compound; symmetry; case; measured; functional; result
PbCaTi2O6 (lead calcium titanium oxide); P4/mmm; at 4.5 GPa; -; GGA-PBEsol; dilatation ΔV/V -2.233 %
As2FRbW; P4/mmm; -; -; GGA-PBE; density of states within about 0.2 eV of the Fermi energy 0.580 states/eV per atom
Ag-Cu-Al compound AgCuAl2; R3m; -1% equibiaxial strain in (11-20); -; PET-MAD-S 1.6 (machine-learned potential); "strain energy per atom 1.573 meV/atom; mean in-plane stress σ_∥ (positive = tensile) -1.635 GPa"
Co3GeMoSi3; R3; at 2 GPa; -; GGA-PBEsol; dilatation ΔV/V -0.967 %
rock-salt cesium chloride; -; -; CsCl (Pm-3m): band gap = 8.3 eV; GGA-PBE; computed energy band gap 4.85 eV
Li2SnN2 (lithium tin nitride); P-3m1; -; -; GW (G0W0 from PBEsol); computed minimum vertical band gap 3.219 eV
Se3TaTeW; P3m1; +1.2% equibiaxial strain in (0001); -; rev-vdW-DF2; computed energy band gap 0.00 eV
Fe-Co-Pt compound Fe2Co3Pt3; P4mm; -0.5% strain applied along the [100] axis; -; EAM (force field); cell volume per atom 12.4 Å3/atom
Ge2N8Si3Sn; Pm; -1.2% equibiaxial strain in (001); -; GGA-PBEsol; "d_max from N to its first coordination shell 2.016 Å; ε_⊥ (normal to the (001) plane) 0.808 %"
ZrNb2CN2; I4/mmm; +3% biaxial strain in the (110) plane, other dimensions held; -; GGA-PBEsol; "density of states within about 0.2 eV of the Fermi energy 0.424 states/eV per atom; strain energy per atom 41.79 meV/atom; mean in-plane stress σ_∥ (positive = tensile) 18.48 GPa"
Co3PdSi8 (cobalt palladium silicide); C2/m; -; -; GGA-PBEsol; average distance from the Pd site to its 8 nearest neighbors 2.457 Å
Er-Ga compound ErGa3; Pm-3m; at 5 GPa; -; r²SCAN; net spin moment 0.67 μB per atom